Relaxed structures from a DFT study of RuCp2 adsorbed on hydroxylated α-Al2O3(1-102), with 4.1 terminal OH and 4.1 bridging OH per nm²

They can include metastable forms and reference structures, such as a clean host or a free molecule. Learned potentials proposed many of the starting structures, and made any amorphous part.

A slab (Al60C10H30O100Ru), relaxed in r2SCAN+rVV10 with the first 65 atoms held:
201
Lattice="10.7983 0 0 0.6738 11.2722 0 0 0 34" pbc="T T F"
H 9.309 0.597 5
H 5.128 2.852 5.002
H 0.938 5.106 5
H 7.551 7.364 5.001
H 3.372 9.616 5.002
O 9.184 0.006 5.743
O 5 2.26 5.744
O 0.815 4.515 5.743
O 7.428 6.771 5.744
O 3.245 9.024 5.744
H 6.199 1.309 6.363
H 2.016 3.564 6.362
H 8.631 5.818 6.363
H 4.444 8.073 6.362
H 11.059 10.328 6.363
O 6.59 0.655 7.027
O 2.405 2.909 7.026
O 9.019 5.164 7.027
O 4.834 7.418 7.027
O 0.65 9.673 7.026
O 1.938 0.255 7.116
O 8.552 2.51 7.116
O 4.368 4.764 7.116
O 10.981 7.018 7.116
O 6.796 9.273 7.116
Al 8.48 0.653 7.254
Al 4.296 2.907 7.255
Al 10.91 5.162 7.255
Al 6.725 7.416 7.255
Al 2.541 9.671 7.255
Al 1.013 1.689 7.575
Al 7.627 3.944 7.575
Al 3.443 6.198 7.575
Al 10.056 8.452 7.575
Al 5.872 10.707 7.576
O 10.252 0.896 8.113
O 4.387 1.123 8.067
O 6.068 3.151 8.114
O 0.202 3.378 8.067
O 1.883 5.405 8.114
O 6.816 5.633 8.067
O 8.497 7.659 8.114
O 2.631 7.887 8.067
O 4.312 9.914 8.114
O 9.245 10.141 8.067
Al 2.867 0.288 8.807
Al 9.481 2.543 8.807
Al 5.297 4.797 8.807
Al 1.112 7.052 8.807
Al 7.726 9.306 8.807
Al 6.195 1.466 8.877
Al 2.01 3.721 8.877
Al 8.624 5.976 8.878
Al 4.439 8.23 8.877
Al 11.053 10.484 8.877
O 7.992 1.322 9.22
O 1.819 1.793 9.235
O 3.807 3.576 9.22
O 8.433 4.047 9.235
O 10.421 5.831 9.22
O 4.249 6.301 9.235
O 6.236 8.085 9.22
O 10.862 8.556 9.235
O 2.051 10.34 9.22
O 6.678 10.811 9.236
O 10.095 2.154 10.537
O 5.911 4.408 10.538
O 1.727 6.663 10.537
O 8.339 8.917 10.537
O 4.155 11.172 10.537
O 5.492 1.722 10.558
O 1.308 3.976 10.557
O 7.921 6.23 10.558
O 3.737 8.485 10.557
O 10.35 10.74 10.557
Al 8.587 0.924 10.901
Al 1.106 2.06 10.93
Al 4.403 3.179 10.901
Al 7.719 4.314 10.93
Al 11.016 5.433 10.901
Al 3.536 6.569 10.93
Al 6.832 7.688 10.901
Al 10.148 8.823 10.93
Al 2.648 9.942 10.901
Al 5.964 11.078 10.931
O 7.097 0.094 11.631
O 1.232 0.348 11.612
O 2.913 2.349 11.63
O 7.845 2.602 11.611
O 9.526 4.602 11.63
O 3.661 4.857 11.612
O 5.342 6.857 11.631
O 10.274 7.111 11.609
O 1.157 9.113 11.63
O 6.089 9.366 11.611
Al 3.039 0.637 12.311
Al 6.354 1.772 12.342
Al 9.652 2.89 12.311
Al 2.171 4.027 12.341
Al 5.468 5.145 12.313
Al 8.784 6.28 12.341
Al 1.284 7.399 12.309
Al 4.6 8.535 12.342
Al 7.896 9.653 12.312
Al 11.213 10.79 12.341
O 4.847 0.543 12.706
O 9.45 0.974 12.685
O 0.662 2.796 12.704
O 5.266 3.229 12.687
O 7.276 5.051 12.707
O 1.08 5.483 12.682
O 3.093 7.306 12.704
O 7.694 7.737 12.684
O 9.705 9.56 12.703
O 3.51 9.992 12.684
O 2.325 0.905 14.006
O 6.949 1.377 14.023
O 8.937 3.156 14.005
O 2.768 3.629 14.021
O 4.756 5.412 14.009
O 9.38 5.884 14.02
O 0.57 7.67 13.998
O 5.197 8.139 14.023
O 7.18 9.921 14.006
O 1.012 10.397 14.024
Al 5.461 0.153 14.437
Al 8.744 1.23 14.363
Al 1.278 2.409 14.433
Al 4.563 3.486 14.367
Al 7.89 4.662 14.438
Al 0.377 5.741 14.363
Al 3.707 6.916 14.436
Al 6.992 7.99 14.366
Al 10.316 9.165 14.432
Al 2.81 10.247 14.364
O 4.69 1.802 15.133
O 0.506 4.052 15.123
O 7.122 6.309 15.135
O 2.934 8.565 15.13
O 9.546 10.817 15.121
O 10.558 1.572 15.18
O 6.371 3.828 15.185
O 2.189 6.082 15.166
O 8.798 8.336 15.172
O 4.614 10.592 15.177
Al 3.131 1.007 15.666
Al 9.749 3.257 15.662
Al 5.561 5.518 15.672
Al 1.374 7.768 15.661
Al 7.988 10.024 15.664
Al 6.461 2.044 15.995
Al 2.271 4.304 15.992
Al 8.899 6.555 15.993
Al 4.704 8.807 15.992
Al 11.318 11.055 15.974
O 6.391 0.187 16.126
O 2.205 2.444 16.125
O 8.823 4.692 16.121
O 4.634 6.951 16.127
O 11.245 9.201 16.12
O 8.353 2.042 16.22
O 4.163 4.299 16.223
O 10.787 6.547 16.205
O 6.596 8.805 16.218
O 2.41 11.065 16.22
H 8.744 1.382 16.878
H 4.554 3.641 16.882
H 0.423 5.882 16.861
H 6.981 8.156 16.887
H 2.799 10.412 16.886
O 9.93 0.406 17.492
O 5.755 2.684 17.51
O 1.545 4.988 17.474
O 8.2 7.202 17.501
O 4 9.46 17.498
H 1.278 1.85 18.249
H 5.584 2.074 18.229
H 1.291 4.459 18.242
H 10.418 11.04 18.182
H 9.243 4.414 18.335
H 8.179 6.669 18.298
H 3.896 8.89 18.26
C 1.401 2.011 19.309
H 2.958 3.624 19.406
C 9.463 4.504 19.39
H 10.948 6.184 19.472
C 2.286 2.954 19.922
C 10.351 5.452 19.995
H 10.781 0.54 20.216
H 8.141 2.947 20.296
C 0.72 1.315 20.352
C 8.863 3.738 20.433
Ru 0.223 3.43 20.501
C 2.147 2.841 21.339
C 10.292 5.271 21.41
C 1.181 1.824 21.605
C 9.373 4.211 21.681
H 2.684 3.417 22.077
H 10.842 5.837 22.145
H 0.855 1.499 22.581
H 9.11 3.834 22.657

A slab (Al60C10H30O100Ru), relaxed in r2SCAN+rVV10 with the first 65 atoms held:
201
Lattice="10.7983 0 0 0.6738 11.2722 0 0 0 34" pbc="T T F"
H 9.309 0.597 5
H 5.128 2.852 5.002
H 0.938 5.106 5
H 7.551 7.364 5.001
H 3.372 9.616 5.002
O 9.184 0.006 5.743
O 5 2.26 5.744
O 0.815 4.515 5.743
O 7.428 6.771 5.744
O 3.245 9.024 5.744
H 6.199 1.309 6.363
H 2.016 3.564 6.362
H 8.631 5.818 6.363
H 4.444 8.073 6.362
H 11.059 10.328 6.363
O 6.59 0.655 7.027
O 2.405 2.909 7.026
O 9.019 5.164 7.027
O 4.834 7.418 7.027
O 0.65 9.673 7.026
O 1.938 0.255 7.116
O 8.552 2.51 7.116
O 4.368 4.764 7.116
O 10.981 7.018 7.116
O 6.796 9.273 7.116
Al 8.48 0.653 7.254
Al 4.296 2.907 7.255
Al 10.91 5.162 7.255
Al 6.725 7.416 7.255
Al 2.541 9.671 7.255
Al 1.013 1.689 7.575
Al 7.627 3.944 7.575
Al 3.443 6.198 7.575
Al 10.056 8.452 7.575
Al 5.872 10.707 7.576
O 10.252 0.896 8.113
O 4.387 1.123 8.067
O 6.068 3.151 8.114
O 0.202 3.378 8.067
O 1.883 5.405 8.114
O 6.816 5.633 8.067
O 8.497 7.659 8.114
O 2.631 7.887 8.067
O 4.312 9.914 8.114
O 9.245 10.141 8.067
Al 2.867 0.288 8.807
Al 9.481 2.543 8.807
Al 5.297 4.797 8.807
Al 1.112 7.052 8.807
Al 7.726 9.306 8.807
Al 6.195 1.466 8.877
Al 2.01 3.721 8.877
Al 8.624 5.976 8.878
Al 4.439 8.23 8.877
Al 11.053 10.484 8.877
O 7.992 1.322 9.22
O 1.819 1.793 9.235
O 3.807 3.576 9.22
O 8.433 4.047 9.235
O 10.421 5.831 9.22
O 4.249 6.301 9.235
O 6.236 8.085 9.22
O 10.862 8.556 9.235
O 2.051 10.34 9.22
O 6.678 10.811 9.236
O 10.095 2.154 10.537
O 5.911 4.408 10.538
O 1.727 6.663 10.537
O 8.339 8.917 10.537
O 4.155 11.172 10.538
O 5.492 1.722 10.558
O 1.308 3.976 10.557
O 7.921 6.23 10.558
O 3.737 8.486 10.557
O 10.35 10.74 10.557
Al 8.587 0.924 10.901
Al 1.106 2.06 10.93
Al 4.403 3.179 10.901
Al 7.719 4.314 10.93
Al 11.016 5.433 10.901
Al 3.536 6.569 10.93
Al 6.832 7.688 10.901
Al 10.148 8.823 10.93
Al 2.648 9.943 10.901
Al 5.964 11.078 10.931
O 7.097 0.094 11.631
O 1.232 0.348 11.612
O 2.913 2.349 11.63
O 7.845 2.602 11.611
O 9.526 4.602 11.63
O 3.661 4.857 11.612
O 5.342 6.857 11.631
O 10.274 7.111 11.609
O 1.158 9.113 11.63
O 6.089 9.366 11.611
Al 3.038 0.637 12.311
Al 6.354 1.772 12.342
Al 9.652 2.89 12.311
Al 2.171 4.027 12.341
Al 5.468 5.145 12.313
Al 8.784 6.28 12.341
Al 1.284 7.399 12.309
Al 4.6 8.535 12.342
Al 7.896 9.654 12.312
Al 11.214 10.79 12.341
O 4.846 0.543 12.706
O 9.45 0.974 12.685
O 0.662 2.796 12.704
O 5.266 3.229 12.687
O 7.276 5.051 12.707
O 1.08 5.483 12.683
O 3.093 7.306 12.704
O 7.694 7.737 12.684
O 9.705 9.56 12.703
O 3.511 9.993 12.685
O 2.325 0.905 14.007
O 6.949 1.377 14.024
O 8.937 3.156 14.005
O 2.768 3.629 14.022
O 4.756 5.412 14.009
O 9.379 5.884 14.02
O 0.57 7.67 13.998
O 5.196 8.139 14.023
O 7.18 9.922 14.006
O 1.012 10.397 14.024
Al 5.46 0.153 14.437
Al 8.744 1.23 14.363
Al 1.278 2.409 14.433
Al 4.563 3.486 14.367
Al 7.89 4.662 14.437
Al 0.376 5.741 14.363
Al 3.707 6.916 14.436
Al 6.993 7.99 14.366
Al 10.316 9.166 14.432
Al 2.809 10.247 14.364
O 4.689 1.802 15.134
O 0.506 4.053 15.123
O 7.121 6.309 15.135
O 2.934 8.565 15.13
O 9.546 10.817 15.121
O 10.558 1.573 15.18
O 6.37 3.828 15.185
O 2.189 6.082 15.166
O 8.798 8.336 15.172
O 4.614 10.592 15.177
Al 3.131 1.007 15.666
Al 9.748 3.257 15.663
Al 5.561 5.518 15.673
Al 1.373 7.768 15.661
Al 7.988 10.024 15.664
Al 6.461 2.044 15.995
Al 2.271 4.305 15.993
Al 8.899 6.555 15.993
Al 4.704 8.807 15.992
Al 11.318 11.055 15.974
O 6.391 0.187 16.127
O 2.205 2.444 16.126
O 8.823 4.692 16.121
O 4.634 6.952 16.127
O 11.245 9.202 16.121
O 8.353 2.042 16.22
O 4.162 4.299 16.224
O 10.786 6.547 16.205
O 6.596 8.805 16.219
O 2.41 11.065 16.22
H 8.743 1.382 16.879
H 4.553 3.641 16.883
H 0.424 5.882 16.86
H 6.981 8.156 16.887
H 2.799 10.411 16.886
O 9.931 0.406 17.493
O 5.756 2.685 17.51
O 1.543 4.99 17.473
O 8.199 7.202 17.501
O 4 9.46 17.499
H 5.587 2.076 18.23
H 1.286 4.464 18.242
H 10.418 11.038 18.181
H 1.275 1.877 18.262
H 9.178 4.381 18.342
H 8.18 6.67 18.298
H 3.895 8.889 18.26
C 1.386 2.039 19.324
H 2.938 3.657 19.438
C 9.412 4.496 19.392
H 10.888 6.186 19.417
C 2.262 2.985 19.947
C 10.303 5.461 19.963
H 10.761 0.564 20.215
C 0.696 1.34 20.36
H 8.111 2.953 20.352
Ru 10.99 3.453 20.506
C 8.83 3.75 20.461
C 2.109 2.87 21.362
C 10.264 5.312 21.383
C 1.143 1.849 21.617
C 9.354 4.254 21.69
H 2.636 3.447 22.106
H 10.822 5.897 22.097
H 0.808 1.523 22.59
H 9.108 3.898 22.679
